Computed values

With Tersoff (force field), we obtain for zinc blende Si0.5Ge0.5 (+2.4% shear strain between [001] and [110]) an energy relative to the unstrained cell of 2.662 meV/atom and a shear stress of 1.669 GPa.
With MACE-MPA-0+D3(BJ) (machine-learned potential), we obtain for half-Heusler ZrRhBi (+1% biaxial strain in the (001) plane) an energy relative to the unstrained cell of 3.017 meV/atom and a mean in-plane stress, positive in tension of 2.205 GPa.
Calculations on brownmillerite Sr2In2O5 (-1.2% biaxial strain in the (100) plane) with MACE-MPA-0 (machine-learned potential) yield an energy relative to the unstrained cell of 2.139 meV/atom and a mean in-plane stress, positive in tension of -1.786 GPa.
Calculations on Li10N3Br (space group No. 187) (-1% biaxial strain in the (0001) plane) with PBEsol yield an energy relative to the unstrained cell of 1.335 meV/atom and a mean in-plane stress, positive in tension of -1.275 GPa.
Calculations on ZrS3 (zirconium trisulfide) (space group No. 11) (-1.2% biaxial strain in the (001) plane) with rev-vdW-DF2 yield an energy relative to the unstrained cell of 2.743 meV/atom and a mean in-plane stress, positive in tension of -1.785 GPa.
Calculations on YAlN2 (space group No. 156) (+3% uniaxial strain along [1-100]) with PET-OMat-S (machine-learned potential) yield an energy relative to the unstrained cell of 4.352 meV/atom and a uniaxial stress, positive in tension of 3.253 GPa.
Calculations on rhombohedral graphite (C) (space group R-3m) (+2% uniaxial strain along [11-20], other dimensions held) with SCAN+rVV10 yield an energy relative to the unstrained cell of 11.44 meV/atom and a uniaxial stress, positive in tension of 21.05 GPa.
Calculations on ordered K2Si0.5Ge0.5P2 (space group No. 23) (+2% uniaxial strain along [001]) with r²SCAN yield an energy relative to the unstrained cell of 1.392 meV/atom and a uniaxial stress, positive in tension of 0.785 GPa.
Calculations on Ti2ZrNi4Sb4 (space group No. 121) (+3% shear strain between [100] and [001]) with PBEsol yield an energy relative to the unstrained cell of 3.330 meV/atom and a shear stress of 1.916 GPa.
Calculations on SrTiSi2O7 (space group Cmcm) (+1.5% uniaxial strain along [001]) with PBEsol yield an energy relative to the unstrained cell of 2.105 meV/atom and a uniaxial stress, positive in tension of 3.625 GPa.
Calculations on Si (space group C2/m) (+1.5% biaxial strain in the (001) plane) with spline MEAM (force field) yield an energy relative to the unstrained cell of 4.106 meV/atom and a mean in-plane stress, positive in tension of 2.193 GPa.
With MACE-MPA-0 (machine-learned potential), we obtain for FeSi-type PdAl (+0.75% shear strain between [110] and [001]) an energy relative to the unstrained cell of 0.157 meV/atom and a shear stress of 0.461 GPa.
Calculations on Hf2TiSe6 (space group No. 148) (+1.5% biaxial strain in the (0001) plane) with rVV10 yield an energy relative to the unstrained cell of 4.174 meV/atom and a mean in-plane stress, positive in tension of 1.805 GPa.
Calculations on Li2O (space group P42/mnm) (+0.75% uniaxial strain along [100]) with rigid-ion Morse (force field) yield an energy relative to the unstrained cell of -0.105 meV/atom and a uniaxial stress, positive in tension of -0.384 GPa.
Calculations on WZ indium phosphide (+1.5% uniaxial strain along [1-100]) with Vashishta (force field) yield an energy relative to the unstrained cell of 1.449 meV/atom and a uniaxial stress, positive in tension of 1.184 GPa.
With PBEsol+D3(BJ), we obtain for CNH6F (space group R3m) (+1.5% biaxial strain in the (0001) plane, other dimensions held) an energy relative to the unstrained cell of 0.871 meV/atom and a mean in-plane stress, positive in tension of 1.113 GPa.
Calculations on AcRhH6 (space group No. 166) (-2% biaxial strain in the (0001) plane) with r²SCAN yield an energy relative to the unstrained cell of 3.779 meV/atom and a mean in-plane stress, positive in tension of -3.055 GPa.
Calculations on Cd5S3Te2 (space group I-4m2) (-2.25% uniaxial strain along [001], other dimensions held) with PBEsol yield an energy relative to the unstrained cell of 2.690 meV/atom and a uniaxial stress, positive in tension of -1.370 GPa.
Calculations on ZnAsS3 (space group C2/m) (+1.5% biaxial strain in the (001) plane, other dimensions held) with PET-MAD-S 1.6+D3(BJ) (machine-learned potential) yield an energy relative to the unstrained cell of 4.322 meV/atom and a mean in-plane stress, positive in tension of 2.167 GPa.
With r²SCAN, we obtain for Be3ZnSeTe3 (space group No. 6) (+2% biaxial strain in the (100) plane, other dimensions held) an energy relative to the unstrained cell of 8.197 meV/atom and a mean in-plane stress, positive in tension of 2.759 GPa.
With PET-OMAD-S (machine-learned potential), we obtain for ordered Sc4ZrZn0.5Hg0.5 (space group No. 139) (-2% uniaxial strain along [110]) an energy relative to the unstrained cell of 1.840 meV/atom and a uniaxial stress, positive in tension of -1.330 GPa.
With LDA, we obtain for K3InBr4 (space group No. 139) (+1.2% biaxial strain in the (001) plane) an energy relative to the unstrained cell of 1.641 meV/atom and a mean in-plane stress, positive in tension of 0.641 GPa.
Calculations on LaHfNbO6 (space group No. 163) (-0.5% biaxial strain in the (0001) plane) with PBEsol yield an energy relative to the unstrained cell of 0.641 meV/atom and a mean in-plane stress, positive in tension of -1.469 GPa.
Calculations on InGaTe (space group No. 156) (+2% uniaxial strain along [0001]) with PET-OMAD-S (machine-learned potential) yield an energy relative to the unstrained cell of 0.850 meV/atom and a uniaxial stress, positive in tension of 0.495 GPa.
With Stillinger-Weber (force field), we obtain for ZnS (zinc sulphide) (space group No. 156) (+2.4% biaxial strain in the (0001) plane, other dimensions held) an energy relative to the unstrained cell of 10.92 meV/atom and a mean in-plane stress, positive in tension of 3.595 GPa.
Calculations on TiVSi (space group P4/nmm) (+2% uniaxial strain along [100], other dimensions held) with MACE-MPA-0 (machine-learned potential) yield an energy relative to the unstrained cell of 2.893 meV/atom and a uniaxial stress, positive in tension of 3.277 GPa.
Calculations on L12 NbIr3 (+3% uniaxial strain along [111]) with PET-OMAD-S (machine-learned potential) yield an energy relative to the unstrained cell of 21.73 meV/atom and a uniaxial stress, positive in tension of 15.45 GPa.
With BEEF-vdW, we obtain for CsLiGeF6 (space group No. 149) (+3% biaxial strain in the (0001) plane) an energy relative to the unstrained cell of 3.797 meV/atom and a mean in-plane stress, positive in tension of 1.344 GPa.
Calculations on TaNbCuAl3 (space group R3m) (+2% uniaxial strain along [1-100], other dimensions held) with HSE06 yield an energy relative to the unstrained cell of 5.586 meV/atom and a uniaxial stress, positive in tension of 6.157 GPa.
Calculations on RbNa2SbO4 (space group No. 121) (+3% biaxial strain in the (001) plane) with r²SCAN+D3(BJ) yield an energy relative to the unstrained cell of 9.037 meV/atom and a mean in-plane stress, positive in tension of 2.835 GPa.
With rev-vdW-DF2, we obtain for r-BN (space group R3m) (-1% uniaxial strain along [11-20]) an energy relative to the unstrained cell of 2.431 meV/atom and a uniaxial stress, positive in tension of -8.637 GPa.
Calculations on ordered InSb0.75P0.25 (space group No. 8) (-1% uniaxial strain along [001]) with r²SCAN yield an energy relative to the unstrained cell of 0.564 meV/atom and a uniaxial stress, positive in tension of -0.590 GPa.